Computed values

LuYO3 in P-3m1 was studied in RPBE, where its electron effective mass m* equals 0.84 mₑ.

Within HSE06@PBE, ordered Ga0.5Al0.5N in P4/mmm (uniaxial strain ε = -2% along [001]) is found to have a theoretical E_gap of 2.22 eV.

Within PBE+D3(BJ), 1T-HfSe2 is found to have a Hill shear modulus of 27.14 GPa, an E_VRH of 65.34 GPa, a single-crystal elastic constant C11 of 120.7 GPa, a single-crystal elastic constant C12 of 23.54 GPa and a single-crystal elastic constant C13 of 8.91 GPa.

Within PBEsol, ZnMnSe2 in P3m1 (-2.4% biaxial strain parallel to (11-20), zero out-of-plane strain) is found to have a largest on-site spin moment of 4.147 μ_B, an E_strained − E_unstrained of 13.11 meV per atom and a half-trace of the in-plane stress tensor (compression negative) of -3.622 GPa.

Within PET-MAD-S 1.6 (machine-learned potential), ordered Ga0.75Al0.25As0.75Sb0.25 in Pmm2 is found to have a Debye temperature (elastic) of 315.7 K.

ordered Ga0.75Al0.25As in P3m1 was studied in PBEsol, where its lowest zone-center optical phonon frequency (negative if imaginary) equals 47.11 cm-1.

ZrMg2O4 in Imma was studied in rigid-ion Morse (force field) (remark: without LO-TO splitting), where its highest optical phonon frequency at Γ equals 808 cm-1.

NbZnLa2O6 in P4/mmm was studied in rSCAN, where its electronic density of states near the Fermi level (within about 0.2 eV) equals 0.377 states/eV per atom.